Calculated properties

With r²SCAN, we obtain for an O atom (bonded to 1 In, 1 Ga and 2 Zn; to 1 Ga and 2 Zn without the defect; 3.61 Å from the defect) at interstitial H (charge -1; as a hydroxyl; nearest metals Ga at 2.3 Å, Ga at 2.5 Å, Zn at 2.8 Å, In at 2.9 Å and In at 3.0 Å) in amorphous form of InGaZnO₄ (remark: not checked against measurements; a learned potential made the glass; it may ionize in a larger cell; metals trap two of the electrons, and in HSE06 such forms are almost never as stable as charge +1; includes a lasting rearrangement of the glass; without the cell's charged background, about 0.2 eV higher per unit of positive charge; with the core hole its sign may differ) an initial-state O 1s core-level shift (CLS) from the mean O binding energy in the defect-free film of -0.06 eV and an initial-state O 1s core-level binding energy shift relative to the same atom in the defect-free structure of 0.61 eV.